First-principles data

Formula, Space group, Theory, Mean net atomic charge of La from Bader analysis [e], Mean net atomic charge of Cu from Bader analysis [e], Mean net atomic charge of Zn from Bader analysis [e], Mean net atomic charge of Ge from Bader analysis [e]
La2CuZn3Ge4, P-4m2, DFT-r2SCAN, 1.53, -0.18, 0.04, -0.75